| Formula | Space group | Case | Method | Average nearest-neighbor distance ⟨d_NN⟩ [Å] | Film thickness t from the outermost nuclear positions [Å] | Shortest interatomic distance [Å] |
|---|---|---|---|---|---|---|
| chalcopyrite ZnGeAs₂(110) surface | - | 4.0 Å thick film | DFT (LDA) | 2.346 | 2.811 | 2.337 |
| AlW₂(001) surface | Fmmm | 19.6 Å thick film | DFT-PBEsol | 2.660 | 17.29 | 2.631 |
| PbSnSSe | R3m | (11-20) surface, 6.3 Å film | DFT-PBEsol | 2.641 | 4.121 | 2.423 |
| AuZr₂(001) surface | I4/mmm | 22.8 Å thick film | DFT (LDA) | 2.920 | 20.63 | 2.906 |
| InAl2N2As | P3m1 | (11-20) surface, 5.2 Å film | DFT-PBEsol | 1.988 | 4.586 | 1.819 |
| TiMo | Cmmm | (010) surface, 6.9 Å film | DFT (r2SCAN) | 2.666 | 4.665 | 2.664 |
| beta-Sn₃N₄(0001) surface | P6₃/m | 8.6 Å thick film | DFT-PBEsol | 2.012 | 7.638 | 1.956 |
| InGaAlAs3 | P63mc | (10-10) surface, 7.1 Å film | DFT (r2SCAN) | 2.457 | 5.497 | 2.364 |